First-principles data

compound, case, functional, remark, result
aqueous reaction of the HF2⁻ ion with SnF3–OSi(OH)3 (a molecular model of tin silicate) to cleave the Sn–O linkage, "3 additional explicit H₂O, etchant at 1 mol L⁻¹, path starting with binding of the new group at the metal center", LC-ωPBE-D3(BJ)/SMD//B3LYP-D4, "this method missed its lab check; the metal has fewer neighbors than in many solids, so may react far more easily than its film; the metal may hold too few waters; ωB97M-V's barriers on metals are below measured ones; forms with a further bridge, which can be much lower, were left out", "Gibbs energy barrier at 25 °C (largest rise from the reactants or any minimum reached first) 58.4 kJ/mol; log10 of the Eyring rate per bond in s⁻¹ (25 °C, 1 mol/L of etchant) 2.6"
"Si(OH)3–CH3 + OH⁻(aq) (Si–C cleavage, low-k SiCOH cluster model)", "explicit solvation by 2 further H2O, 1 mol dm⁻³ etchant, by an associative mechanism", DLPNO-CCSD(T)/CBS//B3LYP-D4 plus ωB97M-V/SMD solvation, "this method missed its lab check; B3LYP-D4 and ωB97M-V disagree, so the saddle may be misplaced", "Gibbs energy barrier at 25 °C (largest rise from the reactants or any minimum reached first) 123.3 kJ/mol; log10 of the Eyring rate per bond in s⁻¹ (25 °C, 1 mol/L of etchant) -8.8"
"aqueous cleavage of the Si-O bond of SiF-O at a corner of the cube Si8O12, whose other corners bear H (a cluster model of SiO2) by H3PO4", "explicit solvation by 3 further H2O, 1 mol dm⁻³ etchant, by an associative mechanism", r²SCAN-D4/SMD//B3LYP-D4, this method missed its lab check, "Gibbs energy barrier at 25 °C (largest rise from the reactants or any minimum reached first) 60.3 kJ/mol; log10 of the Eyring rate per bond in s⁻¹ (25 °C, 1 mol/L of etchant) 2.2"
"aqueous oxidation of the Ge-Si bond of Ge(OH)2-Si on an edge of a ten-atom cage cut from silicon and capped with H, as on a (100) face, with Si elsewhere (a cluster model of SiGe) by peracetic acid", "3 additional explicit water molecules, 1 M etchant, stepwise oxidation, alternative to the lowest pathway found", ωB97M-V/C-PCM//B3LYP-D4, "this method missed its lab check; probably too high, as this functional overestimates saddles with a long O-O bond; ωB97M-V's barriers for Ge and SiGe are far above those from measured etch rates", Gibbs energy barrier at 25 °C (largest rise from the reactants or any minimum reached first) 89.6 kJ/mol